* double perovskite La2MgO6Pt, F_{O} center, Wyckoff 4e, fractional coordinates (0.34, 0.21, 0.04), defect formation energy minimized over allowed chemical potentials: r2SCAN with HSE06 band edges formation energy with the Fermi level at midgap 1.66 eV
* Ag2B2SeS3 (C2), N on S's site, site 2b at 0 0.3 0.5, in the growth that favours it most: r2SCAN with HSE06 band edges formation energy with the Fermi level at midgap 1.83 eV